Calculated properties

We ran r2SCAN on Bi3Ge3O11 in Pn-3 (remark: with spin-orbit coupling) and found that its formation energy ΔE_cp relative to the most competing phases is 52 meV/atom. When the (210) surface of Ag2BiIF4 in P4/mmm is calculated with r2SCAN, the γ_surf is 0.3 J/m^2. We ran r²SCAN+rVV10 on a HgZnGeS4(101) slab in I-4, No. 82 and found that its semilocal ionization energy is 6.65 eV and its semilocal EA is 4.41 eV. When the (114) surface of Ta3Au2 in I4/mmm is calculated with r²SCAN+rVV10, the γ_surf is 2.7 J/m^2. When K3CaY3Sc6Ni6Bi8Se3 in P3m1, No. 156 is calculated with r²SCAN+rVV10, the flatness of the equilibrium crystal shape is 5.06, the proportion of the equilibrium particle surface occupied by the dominant facet type is 73 %, the Wulff-shape surface energy Σγ_hkl A_hkl/ΣA_hkl is 0.41 J/m^2, the nanoparticle formation energy (size 5 nm) is -0.848 eV/atom and the particle sphericity from the Wulff construction is 0.61. When the (001) surface of Ta3Ru12Ga10Ge in Amm2 is calculated with the study of adsorption in HSE06 (starting from r²SCAN's structures) (remark: on one of two sides that nearly tie), the ΔE_ads(CO) at the HSE06 level is -0.22 eV and the ΔE_ads(H) − ΔE_ads(CO) (HSE06) is -0.35 eV. We ran r2SCAN on a Na2Mo3Se4(11-1) slab in P-1, No. 2 and found that its γ_surf is 0.4 J/m^2. We ran HSE06 on RaCl2 in Pnma and found that its calculated lowest direct bandgap is 6.39 eV. When KTi6N8 in P21/m is calculated with PBEsol, the D_calc is 4.10 g/cm³, the formation energy ΔE_cp relative to the most competing phases is 60 meV/atom and the density of states at the Fermi level is 0.25 per eV per atom. When CeSc2In9(BO3)12 in P-3, No. 147 is calculated with HSE06, the calculated electronic band gap E_g with SOC included is 2.77 eV. When a HfIn(061) slab in Cmcm, No. 63 is calculated with PBEsol, the γ_surf is 1.4 J/m^2. We ran HSE06 on NiHf11O24 in P-1, No. 2 and found that its calculated band gap E_g is 2.1 eV. When RhSbSe in P213, No. 198 is calculated with G0W0 with spin-orbit coupling, the calculated band gap E_g is 1.3 eV. We ran r2SCAN on LaZr35 in P6/mmm, No. 191 and found that its modulus of rigidity (G) is 47 GPa and its Young's modulus is 121 GPa. We ran r²SCAN+rVV10 on SrNiBN in P4/nmm, No. 129 and found that its γ (most stable face and termination) is 0.70 J/m^2 and its electron work function for the energetically most favorable surface orientation and termination is 1.84 eV. When NaTaWS4 in Pmmn, No. 59 is calculated with HSE06, the calculated band gap E_g is 1.6 eV.